Computed values

* Ca1 Cl4 K2 [I4/mmm]: TPSS energy of formation -2.19 eV/atom
* CaCoNiSi2 [P42/mmc]: DFT (LDA) computed band gap 0.00 eV
* Ni3 O8 [R-3]: HLE17 density of states within about 0.4 eV of the Fermi level 0.326 states/eV per atom, spin polarisation near the Fermi level 92.26 %, largest spin moment on one atom 1.281 μB
* Cu1 In2 Na1 Se4 [I-42m]: DFT-r2SCAN density 4.815 g/cm³, mean distance to the nearest neighbour 2.522 Å, lattice constant a 5.978 Å, lattice constant c 12.20 Å, mean distance from the Na site to its 4 nearest neighbours 2.762 Å